Simulation summary

With DD-PBE0 on HSE06 geometries, we obtain for gold in an interstitial position in diamond cubic Si in #227 (charge 0, spin 1/2, about Td symmetry, nucleus: Si with 4 Si at 2.35 to 2.36 Å, 9.74 Å from the atom with the most spin, mean of 12 alike) (remark: this charge is never the stable one; probably depends on the cell's size; the isotropic part lacks core polarization) an isotropic HFCC of ²⁹Si of -3.44 MHz and a ²⁹Si anisotropic HFCC A_aniso (A∥ = A_iso + 2A_aniso) of -0.30 MHz.

Calculations on B on Si's site in 3C-SiC in F-43m (3C polytype, charge 0, spin 1/2, about C3v symmetry, nucleus: Si with 4 C at 1.89 Å, 4.65 Å from the atom with the most spin, mean of 3 alike) with PBEsol on HSE06 geometries (remark: the isotropic part lacks core polarization) yield an isotropic HFCC of ²⁹Si of -1.45 MHz and a ²⁹Si anisotropic HFCC A_aniso (A∥ = A_iso + 2A_aniso) of -0.97 MHz.

With PBEsol on HSE06 geometries, we obtain for a substitutional copper impurity at the silicon site in alpha-quartz SiO2 (charge -2, spin 1/2, about C2 symmetry, nucleus: Si with 4 O at 1.59 to 1.62 Å, 5.94 Å from the atom with the most spin, mean of 2 alike) (remark: the isotropic part lacks core polarization) an isotropic HFCC of ²⁹Si of -1.22 MHz and a ²⁹Si anisotropic HFCC A_aniso (A∥ = A_iso + 2A_aniso) of -0.15 MHz.

With r2SCAN on HSE06 geometries, we obtain for a nitrogen-on-silicon antisite in β-Si3N4 (charge +2, spin 1/2, about Cs symmetry, nucleus: Si with 4 N at 1.73 to 1.76 Å, 3.34 Å from the atom with the most spin, mean of 2 alike) (remark: the isotropic part lacks core polarization) an isotropic HFCC of ²⁹Si of 2.83 MHz and a ²⁹Si anisotropic HFCC A_aniso (A∥ = A_iso + 2A_aniso) of -0.52 MHz.